DFT results

Calculations on the Ba-Au-Zn-Al compound Ba$_3$Au$_4$Zn$_2$Al$_2$ (No. 164) with r²SCAN yield a density of 7.72 g/cm³.